First-principles data

rhombohedral ordered Ge₀.₄Si₀.₆ (space group R3̄m) was studied in DFT-PBEsol, where its hole mass (harmonic mean over directions) equals 0.162 m_e.

Within HSE03, BN (space group P63/mmc) is found to have a theoretical band gap of 4.65 eV. When it is measured, the band gap is 6.0 eV (hexagonal, direct).

Within DFT-PBEsol, LaYCo4Cd4As4 (space group Pm) is found to have a density of states within about 0.4 eV of the Fermi level of 0.693 states/eV per atom.

Within DFT-PBE, tetragonal KLiHI (space group P4mm) (remark: doubtful) is found to have a hole mass (harmonic mean over directions) of 0.706 m_e.

Within DFT-PBEsol, trigonal IrPtCo₂Cu₂ (space group P3m1) is found to have a volume of 12.4 Å³ per atom.

monoclinic ordered Zn₀.₂₅Cd₀.₇₅S (space group Pm) (ordered, space group P1, 42% unlike pairs) was studied in MACE-MPA-0 (machine-learned potential), where its volume equals 24.6 Å³ per atom.

orthorhombic NaLiB₂Br₈ (space group Amm2) was studied in PET-MAD-S 1.6 (machine-learned potential), where its lowest optical phonon at the zone centre (negative if imaginary) equals -39.10 cm⁻¹.

Na2LaYO4 (space group C2/m) was studied in DFT-r2SCAN, where its lattice constant a equals 11.19 Å, its lattice constant b equals 3.509 Å, its lattice constant c equals 6.165 Å, its density equals 4.700 g/cm³, its mean distance to the nearest neighbour equals 2.353 Å and its β of the conventional cell equals 99.62 °.